Computed values

1. LaYCu2O2Te2 in P4mm: r2SCAN nearest-neighbour bond length d(Y–O) 2.28 angstrom, nearest-neighbour bond length d(La–O) 2.39 angstrom, nearest-neighbour bond length d(Cu–Te) 2.64 angstrom
2. Sc₂VO₄(AsO₄) in I4̄m2, no. 119: r2SCAN nearest-neighbour bond length d(As–O) 1.68 angstrom, nearest-neighbour bond length d(V–O) 1.70 angstrom, nearest-neighbour bond length d(Sc–O) 2.13 angstrom
3. TbCoC in P42/mmc: r2SCAN nearest-neighbour bond length d(Co–C) 1.82 angstrom, nearest-neighbour bond length d(Tb–C) 2.52 angstrom
4. Bi5Zr2O12 in C2/m: r2SCAN nearest-neighbour bond length d(Zr–O) 2.08 angstrom, nearest-neighbour bond length d(Bi–O) 2.22 angstrom
5. BaRh₂P₂ in I4/mmm, no. 139: r2SCAN nearest-neighbour bond length d(Rh–P) 2.34 angstrom, nearest-neighbour bond length d(Ba–P) 3.39 angstrom
6. MgZnSe₂ in P3m1, no. 156: r2SCAN+rVV10 nearest-neighbour bond length d(Zn–Se) 2.45 angstrom, nearest-neighbour bond length d(Mg–Se) 2.52 angstrom
7. Ba₇Pt(BO₃)₆ in R3̄, no. 148: r2SCAN nearest-neighbour bond length d(B–O) 1.36 angstrom, nearest-neighbour bond length d(Pt–O) 2.05 angstrom, nearest-neighbour bond length d(Ba–O) 2.64 angstrom
8. Zr₃AlN in Cmcm, no. 63: r2SCAN nearest-neighbour bond length d(Zr–N) 2.26 angstrom, nearest-neighbour bond length d(Zr–Al) 2.88 angstrom
9. LiMo2O5(AsO4) in Pmmn: r2SCAN nearest-neighbour bond length d(As–O) 1.67 angstrom, nearest-neighbour bond length d(Mo–O) 1.70 angstrom, nearest-neighbour bond length d(Li–O) 2.00 angstrom
10. Ag₂SnTeSe₂ in Cmc2₁, no. 36: r2SCAN+rVV10 nearest-neighbour bond length d(Sn–Se) 2.52 angstrom, nearest-neighbour bond length d(Ag–Se) 2.62 angstrom, nearest-neighbour bond length d(Ag–Te) 2.80 angstrom
11. Cs₄CaNi₃F₁₂ in R3̄m, no. 166: r2SCAN+U nearest-neighbour bond length d(Ni–F) 2.01 angstrom, nearest-neighbour bond length d(Ca–F) 2.27 angstrom, nearest-neighbour bond length d(Cs–F) 3.05 angstrom
12. Ba₄MnSb₃O₁₂ in Im3̄m, no. 229: r2SCAN+U nearest-neighbour bond length d(Sb–O) 1.98 angstrom, nearest-neighbour bond length d(Mn–O) 2.17 angstrom, nearest-neighbour bond length d(Ba–O) 2.94 angstrom
13. PuPt in Cmcm, no. 63: r2SCAN nearest-neighbour spacing d(Pt–Pt) 2.94 angstrom, nearest-neighbour bond length d(Pu–Pt) 2.96 angstrom
14. cubic Ba₂BiTaO₆ in Fm3̄m, no. 225: r2SCAN nearest-neighbour bond length d(Ta–O) 1.99 angstrom, nearest-neighbour bond length d(Bi–O) 2.32 angstrom, nearest-neighbour bond length d(Ba–O) 3.05 angstrom
15. W₂MoTe₄Se₂ in P3m1, no. 156: r2SCAN+rVV10 nearest-neighbour bond length d(W–Se) 2.56 angstrom, nearest-neighbour bond length d(Mo–Te) 2.70 angstrom, nearest-neighbour bond length d(W–Te) 2.71 angstrom
16. NdNiC₂ in Amm2, no. 38: r2SCAN nearest-neighbour spacing d(C–C) 1.36 angstrom, nearest-neighbour bond length d(Ni–C) 1.96 angstrom, nearest-neighbour bond length d(Nd–C) 2.75 angstrom